Calculated properties

vacuum-separated ZrO2 (001) slab containing 2 cation layers and constructed from the monoclinic structure (space group P21/c), 2 O per face in a 27 Å² surface unit cell, each replaced with 2 F; r2SCAN+rVV10 (remark: not checked against measurements); surface formation energy (mean of both faces, relative to the crystal and free HF and H2O at 0 K) -1.00 J m⁻²; excess energy over the bulk monoclinic (P21/c) polymorph and free HF and H2O molecules at 0 K -839.2 meV per cation; formation energy of the F-substituted slab from the clean slab and HF with loss of H2O, per O replaced by 2 F (negative if favourable) -2.533 eV; magnitude of the vacuum-level step across the film 0.00 eV; ionization energy shift with respect to the bare film (referenced to the bulk band edge, average of both faces) 2.49 eV
antipolar Pbca HfO2 (001) slab in vacuum (6 cation layers), hkl in the 10.0 × 5.2 × 5.0 Å cell setting, O → 2 F substitution at a coverage of 2 per 52 Å² on each surface; r2SCAN+rVV10 (remark: not checked against measurements); surface formation energy (mean of both faces, relative to the crystal and free HF and H2O at 0 K) 0.52 J m⁻²; excess energy over the bulk monoclinic (P21/c) polymorph and free HF and H2O molecules at 0 K 163.9 meV per cation; polymorph energy of the bulk from which the slab was cut, measured from the monoclinic (P21/c) bulk 24.0 meV per cation; formation energy of the F-substituted slab from the clean slab and HF with loss of H2O, per O replaced by 2 F (negative if favourable) -2.748 eV; magnitude of the vacuum-level step across the film 0.00 eV; ionization energy shift with respect to the bare film (referenced to the bulk band edge, average of both faces) 1.27 eV
free-standing (100) slab of polar orthorhombic (Pca21) Hf0.5Zr0.5O2 with 8 cation layers, polar axis along c, alternating Hf and Zr planes, 2 H2O adsorbed per 26 Å² surface cell on each side; one-shot HSE06 on r2SCAN+rVV10 orbitals and geometries (remark: the same calculation in r2SCAN+rVV10 missed its lab check); surface formation energy (mean of both faces, relative to the crystal and free H2O at 0 K) 0.01 J m⁻²; binding energy per adsorbed H2O relative to the pristine film (negative for favorable binding) -1.154 eV